DFT results

Q: What does r2SCAN with HSE06 band edges give for interstitial Br in RbSbBrF3 in No. 2 (in the growth that favours it most)?
A: The ΔE_f(q = +1) with the Fermi energy at the VBM is 0.96 eV, the ΔE_f(q = 0) with the Fermi energy at the VBM is 2.39 eV and the ΔE_f(q = -1) with the Fermi energy at the VBM is 4.02 eV.

Task: estimate the r2SCAN+rVV10 with HSE06 band edges result for La on Sr's site in SrCaSe2 in P4/nmm (in the growth that favours it most) (remark: further charges may be stable).
Answer: ΔE_f(q = +1) with the Fermi energy at the VBM -2.31 eV

Task: estimate the r2SCAN with HSE06 band edges result for interstitial H in La2Cu2O2TeS in No. 99 (in the growth that favours it most).
Answer: ΔE_f(q = +1) with the Fermi energy at the VBM 1.13 eV and ΔE_f(q = -1) with the Fermi energy at the VBM 2.58 eV

Task: estimate the r2SCAN+rVV10 with HSE06 band edges result for P on the In site in Ba3In2P4 in No. 15 (in the growth that favours it most).
Answer: ΔE_f(q = +2) with the Fermi energy at the VBM 0.01 eV, ΔE_f(q = +1) with the Fermi energy at the VBM 0.68 eV, ΔE_f(q = 0) with the Fermi energy at the VBM 1.08 eV, ΔE_f(q = -1) with the Fermi energy at the VBM 2.63 eV and ΔE_f(q = -2) with the Fermi energy at the VBM 3.83 eV